Computed values

We ran DFT (PBEsol) on Ga substituting for Cd (Ga_Cd) (next to 4 Te) in ZnCd₄SeTe₄ [I4̄m2] (1/20 substitution) and found that its calculated width of the largest electronic gap close to E_F is 0.472 eV and its calculated E_gap (HOMO-LUMO) is 0.000 eV.